Calculated properties

1. Cd3HgSe2Te2 (Pmm2), -1% biaxial strain in the (001) plane: Stillinger-Weber (force field) volume 30 Å³/atom
2. MgZn2O3 (Imm2), +2% biaxial strain in the (001) plane: PBE static dielectric constant 9